Calculated properties

Calculations on NaBiSe2 in R-3m with r²SCAN with spin-orbit coupling yield a band gap with spin-orbit coupling in r2SCAN of 0.89 eV.